Simulation summary

When HfTiO4 in I41md is calculated with PBE0, the cell volume per atom is 11.4 Å³ per atom.
We ran r²SCANh on Ti₂Bi₂O₇ in Cc, #9 and found that its high-frequency dielectric constant ε∞ is 5.89, its minimum optical phonon frequency at q = 0 is 47 1/cm and its frequency of the highest optical mode at the Γ point (LO–TO splitting included) is 799 1/cm.
We ran r2SCAN on In₂Cu₂Pd₅ in Cmcm, #63 (spin-orbit: if heavy) and found that its r2SCAN electron-phonon resistivity at 300 K in the lowest-resistivity direction, including any SOC correction is 3.45 μΩ-cm, its resistivity anisotropy ρ_max/ρ_min (r2SCAN, with any spin-orbit correction) is 1.38, its Ziman resistivity ρe-ph at T = 77 K (r²SCAN plus SOC correction, if any) is 0.76 μΩ-cm, its (1/ρ)(dρ/dT) of the phonon-limited resistivity at 300 K in r2SCAN with any SOC correction is 0.351 % per K, its Drude transport lifetime τtr at T = 300 K is 31.9 fs and its intraband plasma energy at the r2SCAN level is 6.08 eV.
We ran r2SCAN on Mn₂Li₂N₃ in C2/m, #12 and found that its theoretical density is 3.74 g/cm3, its decomposition energy (negative if stable) is 79 meV atom⁻¹, its cohesive energy per atom is 3.97 eV atom⁻¹ and its DOS at EF is 0.18 per eV per atom.